{"compound": "monoclinic Ca1 Ge1 Hf1 O5", "space_group": "C2/c", "system": "(001) plane strained biaxially by +3%, remaining dimensions unchanged", "method": "r²SCAN", "average distance from each atom to its closest neighbor [Å]": 1.895, "shortest bond length from Ca to its first coordination sphere [Å]": 2.274, "longest Ca bond length in the first coordination shell [Å]": 2.737}
{"compound": "HfZrCu2", "space_group": "P4mm", "method": "vdW-DF3-opt2", "density of states N(E) averaged over approximately E_F ± 0.2 eV [states/eV per atom]": 0.565, "mean Fermi speed [10⁵ m/s]": 4.762}
{"compound": "cubic Na6 O1 Te2", "space_group": "Fm3̄m", "method": "r²SCAN", "formation energy from the elements [eV per atom]": -1.14}
{"compound": "Sc4Sb3As", "space_group": "Pm-3m", "method": "PET-OMAD-S (machine-learned potential)", "isotropic shear modulus μ (Hill approximation) [GPa]": 38.69, "Young's modulus (Voigt–Reuss–Hill average) [GPa]": 98.81, "highest Γ-point phonon frequency of the simulation cell [cm-1]": 238.3, "energy of mixing ΔE_mix (reference states: ScSb and ScAs, both in space group Fm3̄m) [meV per atom]": 43.05, "Poisson's ratio (Voigt–Reuss–Hill average)": 0.277, "longitudinal wave speed c_L in a polycrystal [km/s]": 4.772}
{"compound": "trigonal Hg1 Te3 Zn2", "space_group": "P3m1", "method": "RS-DDH", "calculated energy band gap [eV]": 0.92}
{"compound": "rhombohedral Al3 B1 In1 P5", "space_group": "R3m", "method": "optB88-vdW", "remark": "doubtful: it includes the strain energy of another functional's geometry", "formation energy from the elements [eV per atom]": -0.38}
{"compound": "Nb3Au2", "space_group": "I4/mmm", "system": "+1.5% uniaxial strain along [100]", "method": "HSE06", "remark": "without LO-TO splitting", "highest Γ-point phonon frequency [cm-1]": 254}
{"compound": "cubic O6 Ru1 Sr2 Ti1", "space_group": "Fm3̄m", "method": "PBEsol", "average volume per atom [Å3/atom]": 11.8}
{"compound": "HfTiIn", "space_group": "P4/nmm", "method": "optB88-vdW", "average volume per atom [Å3/atom]": 21.4}
{"compound": "monoclinic Cr1 Na2 S4 Ti1", "space_group": "P2/m", "method": "optB86b-vdW", "net spin moment [Bohr magnetons per atom]": 0.50}
{"compound": "monoclinic ordered Al₀.₂₅Sc₀.₂₅In₀.₅N", "space_group": "C2/m", "method": "r²SCAN", "formation energy from the elements [eV per atom]": -0.75}
{"compound": "tetragonal F1 O1 Pr1", "space_group": "P4/nmm", "method": "PBEsol", "average volume per atom [Å3/atom]": 12.8}
{"compound": "tetragonal Ba1 H1 N1", "space_group": "I4mm", "observed": "Ba1 H1 N1 (Fm-3m): formation enthalpy = -53.8 kcal/mol (298 K)", "method": "HSE06", "formation energy from the elements [eV per atom]": -0.65}
{"compound": "cubic Cu4 Hf1 Li1", "space_group": "F4̄3m", "method": "r²SCAN", "lowest Γ-point phonon frequency excluding acoustic modes (imaginary reported as negative) [cm-1]": 107.2}
{"compound": "trigonal C1 Ge1 Si1", "space_group": "P3m1", "system": "under 12 GPa", "method": "LDA", "average volume per atom [Å3/atom]": 12.4}
{"compound": "tetragonal Cu2 La1 Sc1", "space_group": "P4/mmm", "system": "keeping the LaScZn₂ lattice", "method": "HSE06", "remark": "without LO-TO splitting", "highest Γ-point phonon frequency [cm-1]": 164}